Computed values

We ran ωB97M-V//PBE0-D3(BJ) on the gas-phase reaction [PbF2]2 → 2 PbF2 (remark: not checked against measurements) and found that its heat of dissociation at 298 K is 176.4 kJ mol⁻¹, its Gibbs free energy of reaction at 298 K and 1 bar is 127 kJ mol⁻¹, its Gibbs free energy of reaction at 500 K and 1 bar is 91 kJ mol⁻¹ and its Gibbs free energy of reaction at 700 K and 1 bar is 57 kJ mol⁻¹. We ran LAK on r2SCAN geometries on an In atom (neighbours O at 2.12, 2.16, 2.20 and 2.27 Å; nearest metal Ga at 3.18 Å; 2.02 Å from the defect) with the most spin in its sphere at an O vacancy (charge +1; the missing O was bonded to 2 In and 1 Ga; nearest metals In at 2.0 Å, In at 2.1 Å, Ga at 2.8 Å, Zn at 3.7 Å and Ga at 3.8 Å) in amorphous phase of In-Ga-Zn-O with 2:1:1 cation stoichiometry (remark: not checked against measurements; a learned potential made the glass; the isotropic part lacks core polarization; this form is never the stable one in HSE06) and found that its isotropic hyperfine interaction with the indium-115 nucleus is 4073 MHz, its ¹¹⁵In hyperfine coupling tensor principal component (smallest in magnitude) is 3977 MHz, its intermediate-magnitude principal value of the ¹¹⁵In hyperfine tensor is 3983 MHz and its largest-magnitude eigenvalue of the In-115 hyperfine matrix is 4260 MHz. We ran ωB97M-V//ωB97X-D3(BJ) on gaseous In(OH2) (name: aquaindium) and found that its lowest-energy spin multiplicity is 2. When the gas-phase dissociation ZrCp(NH2)2 → Zr(NH2)2 + Cp is calculated with PBE0-D3(BJ)//ωB97X-D3(BJ) (remark: not checked against measurements; a ground state's spin is unsure), the ΔE_diss(0 K) is 4.54 eV. We ran ωB97X-D3(BJ) on the gas-phase abstraction reaction of H atoms with InCl₃ to give InCl₂ and HCl and found that its Hirshfeld atomic charge of indium in product 1 is 0.52 e, its new H–Cl bond length in the second product is 1.28 Å and its Mayer bond order (MBO) of the newly formed H–Cl bond in the second product is 0.99. We ran RPBE on rescaled PBEsol geometries on a (221)-oriented surface of elemental rhodium in Fm3̄m, no. 225 (unreconstructed (111) vicinal) (remark: not checked against measurements) and found that its E_surf is 2.04 J/m². We ran optB88-vdW//r2SCAN+rVV10 on the reaction O-H* + Ru(acac)2(CO)2 → O-Ru(acac)(CO)2* + Hacac (Ru(acac)2(CO)2 = bis(acetylacetonato)dicarbonylruthenium) at a full inhibitor layer of (dimethylamino)trimethylsilane (bound by SiMe3(NMe2) + H* → SiC3H9* + C2H7N; 0.7 per nm²) on methylated amorphous SiO₂ with 2.8 Si-CH₃/nm² and 1.4 OH/nm² (model of SiOCH) (1.45 nm² periodic slab model) (remark: not checked against measurements; from a constrained structure, not a true saddle; one patch of a glass that a learned potential made; the slab may have a lower form; the top may be a constrained point on the way into the layer) and found that its transition-state energy relative to the separated reactants is 0.95 eV and its change in transition-state energy due to the inhibitor (inhibited − uninhibited, most favorable site on each) is 0.99 eV. We ran DFT-r2SCAN on wurtzite AlN with Sc on 50% of the cation sites ((0001) film at -1% biaxial strain, one quasi-random Al24Sc24N48 cell, single domain) (remark: not checked against measurements) and found that its elastic tensor component C11 is 288 GPa, its elastic tensor component C12 is 159 GPa, its elastic tensor component C13 is 139 GPa, its elastic tensor component C33 is 150 GPa and its elastic tensor component C44 is 103 GPa. We ran RPBE on rescaled r2SCAN geometries on a free-standing 4.12 nm thick (0001) film of tungsten monocarbide in P6̄m2, no. 187 (29 atomic layers, W-terminated on both sides, T = 300 K, transport along [112̄0]) (remark: not checked against measurements) and found that its ballistic conductance normalised to width is 16.3 G₀/nm, its Sharvin conductance per unit cross section GSh/A is 0.304 ×10¹⁵ S/m², its conductance per unit cross section relative to bulk in the ballistic limit is 1.11 and its conductivity ratio σ/σ_bulk assuming equal, constant relaxation times is 1.09. When the gas-phase ion-pair formation e⁻ + AsH(NHMe)2 → As(NHMe)2⁺ + H⁻ + e⁻ is calculated with PBE0-D3(BJ)//ωB97X-D3(BJ) (remark: not checked against measurements), the reaction threshold energy from thermochemistry at 0 K is 8.14 eV. When β-LiSn (cell and coordinates from the r²SCAN meta-GGA) is calculated with r2SCAN + SOC + Boltzmann transport with a constant mean free path (remark: not checked against measurements), the relative resistivity change in a transverse magnetic field (orbital effect, averaged over three axes, B times mean free path of 100 T nm) is 3.7 %, the relative resistivity change in a transverse magnetic field (orbital effect, averaged over three axes, B times mean free path of 1000 T nm) is 91 %, the longitudinal orbital magnetoresistance Δρ/ρ at Bℓ = 100 T nm, averaged over three axes is 2.0 % and the longitudinal orbital magnetoresistance Δρ/ρ at Bℓ = 1000 T nm, averaged over three axes is 33 %. We ran DFT (LDA) on rutile TiO₂ with 2 Ti replaced by Ga and 1 oxygen vacancy in a supercell of 8 formula units (lowest-energy config. found, film: (110), biaxial strain: +2%, SG P1, axes: ideal rutile with a ≤ b, single domain, const. strain, T = 0 K) (remark: the same calculation in r2SCAN+rVV10 missed its lab check; for one orientation of the dopants; the cell is polar, so this may be a frozen ferroelectric's response; undoped rutile TiO2 comes out much too soft) and found that its through-thickness large-signal dielectric constant κ for a ±1 MV/cm field swing is 50.1, its induced OOP polarization at 1 MV/cm (dielectrically stiffer sense) is 4.27 μC/cm2 and its out-of-plane Wst at 1 MV/cm (stiffer field polarity) is 2.09 J/cm³. We ran a collision-limit estimate on CCSD(T)//PBE0-D3(BJ) on the gas-phase reaction IrCp(CO)2 → IrCp(CO) + CO (remark: not checked against measurements; a ground state's spin is unsure) and found that its upper bound on log10(k∞/s⁻¹) at 200 °C is -12.7, its upper bound on log10(k∞/s⁻¹) at 300 °C is -7.2 and its upper bound on log10(k∞/s⁻¹) at 400 °C is -3.4. When polar Pca2₁ ZrO₂ containing Ga on 6.25% of cation sites together with compensating O-site vacancies on 1.56% of O sites ((001) film, equibiaxial strain 0%, one SQS realization, cell contents Zr₃₀Ga₂O₆₃) is calculated with r2SCAN+rVV10, the cell volume divided by the number of cation sites is 33.73 Å³, the mean polar off-site displacement of the anion sublattice from fluorite is 0.238 Å and the in-plane film stress, averaged over the two in-plane directions (tensile > 0) is 0.0 GPa. When gaseous Si(OH)2(OEt) (name: ethoxodihydroxosilicon) is calculated with PBE0-D3(BJ)//ωB97X-D3(BJ) (remark: not checked against measurements), the vertical ionization energy is 7.95 eV, the first adiabatic ionization energy is 6.45 eV, the EA_v is 0.51 eV, the adiabatic electron affinity is 1.26 eV and the anion VDE is 2.22 eV. When the gas-phase dissociation InH2(hmds)⁺ → InH2 + hmds⁺ (rearranged) (hmds: bis(trimethylsilyl)amido) is calculated with ωB97M-V//ωB97X-D3(BJ) (remark: not checked against measurements), the fragmentation energy at 0 K is 1.38 eV.